- isolated system of one neutral antimony atom and one neutral tungsten atom, collision: head-on, energy: CM frame, electronic state: lowest found: scalar-relativistic r2SCAN (remark: not checked against measurements) distance of closest approach (at 300 eV) 0.993 Å, distance of closest approach (at 1000 eV) 0.744 Å, distance of closest approach (at 3000 eV) 0.549 Å
- an isolated pair of neutral B and Pb atoms, lowest electronic state found, head-on collision, by centre-of-mass energy: scalar-relativistic CCSD(T) (remark: not checked against measurements; lacks spin-orbit coupling, which matters here) distance of closest approach (at 1 eV) 1.679 Å, distance of closest approach (at 3 eV) 1.573 Å, distance of closest approach (at 10 eV) 1.382 Å, distance of closest approach (at 30 eV) 1.147 Å, distance of closest approach (at 100 eV) 0.876 Å
- isolated system of one neutral cadmium atom and one neutral lanthanum atom, collision: head-on, energy: CM frame, electronic state: lowest found: scalar-relativistic LDA (remark: not checked against measurements) distance of closest approach (at 1000 eV) 0.729 Å, distance of closest approach (at 3000 eV) 0.528 Å
- isolated system of one neutral fluorine atom and one neutral platinum atom, collision: head-on, energy: CM frame, electronic state: lowest found: scalar-relativistic Hartree-Fock (remark: not checked against measurements; lacks spin-orbit coupling, which matters here) distance of closest approach (at 1 eV) 1.557 Å, distance of closest approach (at 3 eV) 1.487 Å, distance of closest approach (at 10 eV) 1.337 Å, distance of closest approach (at 30 eV) 1.158 Å, distance of closest approach (at 100 eV) 0.926 Å, distance of closest approach (at 300 eV) 0.711 Å